Calculated properties

[r²SCAN+rVV10] bare Co(0001), reaction Hf(MeCp)2Me2 → C14H19Hf* + H* (by C-H scission; Hf(MeCp)2Me2 = dimethylbis(methylcyclopentadienyl)hafnium), 1.47 nm² cell: qB(reacting C, TS) from Bader charge analysis = -0.33 e, qB(reacting H, TS) from Bader charge analysis = -0.07 e
[r²SCAN+rVV10] Cu(100) with 0.5 ML Cl in fourfold hollows, c(2×2), reaction Ru(tmm)(CO)3 → C7H5O3Ru* + H* (by C-H scission, on the surface's metal atoms; Ru(tmm)(CO)3 = tricarbonyl(trimethylenemethane)ruthenium), 1.01 nm² cell: qB(reacting C, TS) from Bader charge analysis = -0.33 e, qB(reacting H, TS) from Bader charge analysis = -0.08 e
[r²SCAN+rVV10] OH-terminated amorphous HfO2 (6.7 OH nm⁻²), reaction O-H* + HfCp(OMe)3 → O-Hf(OMe)3* + CpH (HfCp(OMe)3 = (cyclopentadienyl)trimethoxohafnium) at a full inhibitor layer of acetylacetone (enol) (bound by Hacac + OH* → C5H7O2* + H2O; 3.3 per nm²), less one molecule per cell,, 1.19 nm² cell (remark: one patch of a glass that a learned potential made): qB(reacting C, TS) from Bader charge analysis = -0.38 e
[r²SCAN+rVV10] bare Mo(110), reaction Mo(CO)6 → Mo(CO)5* + CO* at a full inhibitor layer of diethyl sulfide (bound by Et2S → C2H5S* + C2H5*; 2.6 per nm²), 1.54 nm² cell (remark: other bonds change too; the inhibitors move aside, over an unknown barrier): qB(reacting C, TS) from Bader charge analysis = 0.01 e
[r²SCAN+rVV10] bare Ru(0001) slab, reaction [C4H10O3Si]H* + RuO4 → [C4H10O3Si]ORuO2(OH)* at a full inhibitor layer of butyltrihydroxysilane (bound by Si(nBu)(OH)3 → SiC4H11O3* + ½ H2; 5.1 per nm²), 1.57 nm² cell: qB(reacting C, TS) from Bader charge analysis = -0.05 e, qB(reacting H, TS) from Bader charge analysis = 0.47 e
[r²SCAN+rVV10] bare W(110), reaction HfCp(NMe2)3 → C11H22HfN3* + H* (by C-H scission; HfCp(NMe2)3 = (cyclopentadienyl)tris(dimethylamido)hafnium) at a full inhibitor layer of (dimethylamino)dimethyl(octyl)silane (bound by SiMe2(nOct)(NMe2) → SiC11H26N* + CH3*; 1.3 per nm²), less one molecule per cell,, 1.48 nm² cell (remark: the inhibitors move aside, over an unknown barrier): qB(reacting C, TS) from Bader charge analysis = -0.52 e, qB(reacting H, TS) from Bader charge analysis = -0.10 e
[r²SCAN+rVV10] amorphous MoO3 with 4.1 OH/nm² (model of the native oxide on Mo), reaction C6H11* + H2O → C6H12O + H* at a full inhibitor layer of 3-hexyne (bound by hexyne + H* → C6H11*; 2.7 per nm²), 1.46 nm² cell (remark: an unconfirmed saddle; one patch of a glass that a learned potential made): qB(reacting C, TS) from Bader charge analysis = -0.39 e, qB(reacting H, TS) from Bader charge analysis = 0.59 e